Computed values

r2SCAN+rVV10 run on Ba3Al2Te6 in C2/c finished: magnetic moment = 0.00 μB/atom
r2SCAN run on ZrZnInAl in Pmmm finished: magnetic moment = 0.00 μB/atom
r2SCAN run on Fe2Co2BeB4 in Immm finished: magnetic moment = 0.00 μB/atom
optB86b-vdW run on BeNF7 in R3m finished: magnetic moment = 0.00 μB/atom
r2SCAN+U run on Li2FeO3 in C2/m finished: magnetic moment = 0.00 μB/atom
r2SCAN run on PdSi3As4 in I-42m finished: magnetic moment = 0.00 μB/atom
r2SCAN+rVV10 run on SrAu4Zn2 in I4/mmm finished: magnetic moment = 0.00 μB/atom
r2SCAN run on PbGeO3 in Pm-3m finished: magnetic moment = 0.00 μB/atom